Simulation summary

Sc5Co4Al (P4/mmm) | DFT-r2SCAN | ⟨q_Bader⟩(Sc): 1.41 e | ⟨q_Bader⟩(Co): -1.49 e | ⟨q_Bader⟩(Al): -1.11 e